{"compound": "Σ3 (111)[1-10] symmetric tilt CSL boundary in CsCl-type IrAl with Al substituted by Cu", "system": "areal solute density 1/0.62 nm⁻²", "method": "RPBE", "remark": "not checked against measurements", "ΔE_seg for the lowest-energy segregation site, bulk IrAl substitutional reference (negative = attractive) [eV]": 0.61}
{"compound": "Al occupying Ir sites at the coincidence-lattice interface of IrAl(110) against Ta-terminated TaN(0001) (WC structure)", "system": "9:16 surface-cell coincidence at 5.9° rotation, TaN strained by -0.4% and -4.2%, one antisite atom per 1.14 nm²", "method": "r²SCAN", "remark": "not checked against measurements; an idealized interface, with no sites tried inside the TaN", "ΔE_seg for the lowest-energy segregation site, bulk IrAl substitutional reference (negative = attractive) [eV]": -0.60}